Calculated properties

formula	space group	system	method	theoretical band gap [eV]
CuIrS2(100) surface	C2/m, no. 12	17.5 Å film	HSE06	1.5
Fe7Co(100) surface	I4/mmm, no. 139	7.9 Å film	r2SCAN	0.0
Mo3Zn2N(001) surface	P4_132, no. 213	6.7 Å film	PBEsol	0.0
Y2Ge3(001) surface	Immm, no. 71	8.3 Å film	PBEsol	0.0
HfZr6Ti5Fe2Se4	Cm, no. 8	-	r2SCAN	0.0
FeCoSi(10-10) surface	P-62m, no. 189	10.1 Å film	PBEsol+DMFT	0.0
Mg2ZnS2Se	Cmc2_1, no. 36	-	r2SCAN+D4	3.4
Ti4TaRu3Cu2	R3m, no. 160	-	optPBE-vdW	0.0